Calculated properties

r²SCAN predicts that a (1 1 1)-oriented surface of NaTh3 (Pm-3m, cubic) (t_film = 14.3 Å) has an electron work function of 3.5 eV.

GGA-PBE predicts that a (11-20)-oriented surface of Fe2VN3 (P3m1, trigonal) (t_film = 4.5 Å) (remark: doubtful) has an electron work function of 4.6 eV.

LDA predicts that a (1 1 0)-oriented surface of LiMgPdSn-type RuFeCoSi (t_film = 8.0 Å) has an electron work function of 5.1 eV.

GGA-PBEsol gives a (10-10)-oriented surface of NiAs-type TiS (t_film = 11.3 Å) an electron work function of 4.0 eV.